Calculated properties

Al2PAs (R3m), Ge substituting for Al (next to 3 As and 1 P), under +0.5% of biaxial strain in the (0001) plane ({111} on the underlying cubic axes), 1 in 14 | PBE+D3 | ΔE$_{sub}$ 1.8 eV
damiaoite (PtIn$_{2}$), antimony on the indium site, 1 in every 16 substituted | PET-OMat-S (machine-learned potential) | ΔE$_{sub}$ 0.2 eV
Ga$_{2}$S$_{2}$Te (I4$_{1}$md), germanium on the gallium site, 1 in every 12 substituted | PBE | ΔE$_{sub}$ 1.7 eV
skutterudite EuRu$_{4}$P$_{12}$, rhodium on the ruthenium site, 1 in every 8 substituted | LDA | ΔE$_{sub}$ -0.8 eV
nickel ditelluride (Pa$\bar{3}$), cobalt on the nickel site, 1 in every 8 substituted | r²SCAN (remark: doubtful) | ΔE$_{sub}$ 0.2 eV
willemite-II Si3N4 (I-43d), Ce substituting for Si, 1 in 24 | PBE+D3(BJ) (remark: doubtful: it includes the strain energy of another functional's geometry) | ΔE$_{sub}$ 1.9 eV
AuInGa (F-43m), Pb substituting for In, 1 in 8 | PBEsol | ΔE$_{sub}$ 0.5 eV
low cristobalite (silicon(IV) oxide), gallium on the silicon site, 1 in every 8 substituted | PBEsol | ΔE$_{sub}$ 5.8 eV